amorphous InGaZnO₄ cooled from the melt at 270 K/ps, O atom (bonded to 1 In, 2 Ga and 1 Zn at 1.86 to 2.43 Å), quenched, defect-free, sample ID 8 by HSE06 on r2SCAN geometries (remark: such values missed their lab check; a learned potential made the glass) → ¹⁷O C_Q 3.61 MHz
amorphous SiO₂ with 4.1×10¹⁴ OH/cm², reaction O-H* + Si2H6 → O-SiH3* + SiH4 (first ligand exchange), slab model with a 1.45 nm² lateral cell by r2SCAN+rVV10 (remark: one patch of a glass that a learned potential made) → d(H–Si) at the TS (bond formed) 2.16 angstrom, d(Si–O) at the TS (bond formed) 1.87 angstrom, transition-state interatomic distance of the O–H bond broken in the reaction 1.04 angstrom, d(Si–Si) at the TS (bond cleaved) 2.68 angstrom, lower bound on ν‡ (imaginary mode, absolute value) 398 cm⁻¹
reaction Ru(C6H6)* + O* → Ru* + cyclo[CH(O)CHCHCHCHCH]* on Ru(10-11) by r2SCAN+rVV10//rev-vdW-DF2 (remark: this method puts whole depositions too far uphill) → ΔrE for separately adsorbed species 0.80 eV